HSE06 hybrid DFT gives Sc2CPo in P6_3/mmc a theoretical band-gap energy of 0.00 eV.
HSE06 hybrid DFT predicts that Sr2PI in R-3m has a theoretical smallest direct gap of 2.38 eV, a theoretical E_g (with SOC) of 2.22 eV and a theoretical min. direct gap (incl. SOC) of 2.37 eV.
r2SCAN+U predicts that Li3Nb4VO12 in P1 has a D(E_F) of 0.21 per eV per atom.
r2SCAN meta-GGA predicts that ZrNiAl2 in Cmcm has a mean atomic volume of 15.6 A^3/atom.
r2SCAN+rVV10 gives LaRhBi2 in C2/c an EFG V_zz (La) of 7.11 ×10²¹ V/m², an EFG asymmetry (La) of 0.77, an absolute value of eQV_zz/h at the lanthanum nucleus of 35.4 MHz, a highest-frequency La NQR line of 7.10 MHz, an EFG V_zz (Rh) of 4.00 ×10²¹ V/m² and an EFG asymmetry (Rh) of 0.43.
HSE06 hybrid DFT predicts that NaLiPo in P4/nmm has a theoretical smallest direct gap of 1.95 eV, a theoretical E_g (with SOC) of 1.15 eV and a theoretical min. direct gap (incl. SOC) of 1.15 eV.
r2SCAN+rVV10 gives Sn2WO5 in P21/c a 2p orbital population per O atom (occupied states) of 4.9 and a band center ε_2p − E_VBM of occupied O states of -3.69 eV.
r2SCAN meta-GGA predicts that Zr2PdZn2 in P4/mbm has an EFG V_zz (Zr) of -8.73 ×10²¹ V/m², an EFG asymmetry (Zr) of 0.67, an absolute value of eQV_zz/h at the zirconium nucleus of 37.1 MHz, a highest-frequency Zr NQR line of 10.4 MHz, an EFG V_zz (Pd) of 10.5 ×10²¹ V/m² and an EFG asymmetry (Pd) of 0.00.
r2SCAN+rVV10 predicts that Ac4N2Se2S in C2/m has an electron effective mass of 0.88 m_e.
r2SCAN+U gives CeUVO6 in P-31c a mean Bader effective charge Q_B of Ce of 2.25 e, a mean Bader effective charge Q_B of U of 2.97 e, a mean Bader effective charge Q_B of V of 1.98 e and a mean Bader effective charge Q_B of O of -1.20 e.
r2SCAN meta-GGA gives FeNi4 in Immm a D(E_F) of 0.93 per eV per atom.
r2SCAN meta-GGA predicts that Bi(SO4)F in Pnma has an average Bader volume of Bi of 16.5 Å3, an average Bader volume of S of 3.5 Å3, an average Bader volume of O of 15.8 Å3 and an average Bader volume of F of 16.2 Å3.
r2SCAN meta-GGA gives TaMoSi in P-62m an average interband ε₂ between 800 and 2500 nm of 27.
r2SCAN meta-GGA predicts that Sr5Si2As in I4/mcm has a bulk elastic modulus of 36 GPa.
r2SCAN meta-GGA predicts that MgIrPdSn in F-43m has an imaginary dielectric function ε_2 (interband only) at 0.5 eV of 46, an imaginary dielectric function ε_2 (interband only) at 0.75 eV of 33, an imaginary dielectric function ε_2 (interband only) at 1 eV of 12, an imaginary dielectric function ε_2 (interband only) at 1.25 eV of 8.4, an imaginary dielectric function ε_2 (interband only) at 1.5 eV of 7.6 and an imaginary dielectric function ε_2 (interband only) at 2 eV of 8.5.
r2SCAN meta-GGA predicts that Y2RhZn3 in Cm has a CIELAB lightness L* of 81, a colour parameter a* of 2, a color parameter b* of 5 and a chroma in the CIE L*a*b* colour space of 5.
r2SCAN+U gives Ba2NiPaO6 in Fm-3m a shortest Ni–O bond length of 2.03 Å, a shortest Pa–O bond length of 2.15 Å and a shortest Ba–O bond length of 2.95 Å.
r2SCAN+rVV10 predicts that PdGeSe3 in C2/m has a single-crystal elastic constant C46 of 2.7 GPa.
r2SCAN+rVV10 gives La2Y4Sb3N2 in I4/mmm a mean Bader effective charge Q_B of La of 1.52 e, a mean Bader effective charge Q_B of Y of 1.66 e, a mean Bader effective charge Q_B of Sb of -1.96 e and a mean Bader effective charge Q_B of N of -1.91 e.
r2SCAN meta-GGA gives CeNiGa6 in P4/mmm a 5d orbital population per Ce atom (occupied states) of 2.1, an occupied Ce 5d band center relative to the Fermi level of -2.88 eV, a 4f orbital population per Ce atom (occupied states) of 1.2, an occupied Ce 4f band center relative to the Fermi level of -0.48 eV, a 3d orbital population per Ni atom (occupied states) of 8.9 and an occupied Ni 3d band center relative to the Fermi level of -2.24 eV.
r2SCAN shifted to the HSE06 gap predicts that AcAgOSe in P4/nmm has a theoretical optical absorption onset relative to E_g of 0.05 eV, a photon energy at which the direct absorption coefficient reaches 10 μm⁻¹ of 3.49 eV, an α_direct at λ = 589 nm of 1.8 per μm and a maximum theoretical PV efficiency for a 0.5-micrometer-thick absorber (direct absorption only) of 21.4 %.
r2SCAN meta-GGA predicts that Zr3Ru2Au in P4/mmm has an unscreened Drude ħω_p of 4.40 eV, a smallest principal Drude plasma energy ħω_p of 3.38 eV, an energy of the lowest plasmon mode of 12.27 eV, a −ε_1/ε_2 at 633 nm of 0.01, a total solar absorptance of an opaque surface of 42 % and a fraction of daylight transmitted by a 10-nm-thick film of 26 %.
r2SCAN meta-GGA gives AgGaCr4Se8 in F-43m a dE_g/dP of -14.9 meV/GPa, a theoretical volume deformation potential of the band gap a_V of 1.11 eV, a theoretical hydrostatic deformation potential of the lowest direct gap (dE/d ln V) of 1.11 eV, a logarithmic derivative of the magnetic moment with respect to volume of 0.48 and a bulk modulus (K) of 74.4 GPa.
r2SCAN+U+rVV10 predicts that RbPuTiBr6 in Cc has an a-axis hole mass m_h,a of 12 m_e and an effective mass of holes in the b direction of 23 m_e.
r2SCAN meta-GGA gives Mg2Hf3Zn2 in Cmmm a plasma energy ħω_p of 3.54 eV, a root-mean-square Fermi velocity of 3.81 ×10⁵ m/s, a figure of merit ρ_0λ of 17.1 ×10⁻¹⁶ Ω m², a lowest Drude plasma frequency of 2.69 eV, a maximum Drude plasma frequency of 3.93 eV and a ρ_0λ along the best axis of 13.2 ×10⁻¹⁶ Ω m².
r2SCAN meta-GGA predicts that YPtCuAl2 in I4mm has an E_form of -0.82 eV per atom.
r2SCAN+SOC gives C13H19ClO3 in P-1 a r²SCAN bandgap including SOC of 4.00 eV.
r2SCAN+U+rVV10 predicts that Fe2PuI8 in C2/m has a shortest Fe–I bond length of 2.54 Å and a shortest Pu–I bond length of 3.00 Å.
r2SCAN+rVV10 shifted to the HSE06 gap gives C10H13Br2N in Fdd2 a refractive index n along [100] at λ = 589 nm of 1.72, a refractive index at 589 nm for light polarized along b of 1.77 and a n_c(589 nm) of 1.88.
r2SCAN meta-GGA gives Y3Ir7Ga2 in R-3m a 4d orbital population per Y atom (occupied states) of 2.1, an occupied Y 4d band center relative to the Fermi level of -2.86 eV, a 5d orbital population per Ir atom (occupied states) of 7.9, an occupied Ir 5d band center relative to the Fermi level of -3.08 eV, a 4s orbital population per Ga atom (occupied states) of 1.1 and an occupied Ga 4s band center relative to the Fermi level of -7.52 eV.
r2SCAN meta-GGA predicts that HoPdTl in P-62m has a wavelength at the reflectance minimum of 450 nm and a reflectance at the dip of 44 %.
HSE06 hybrid DFT predicts that CsLiSe in P4/nmm has a theoretical band-gap energy of 3.28 eV.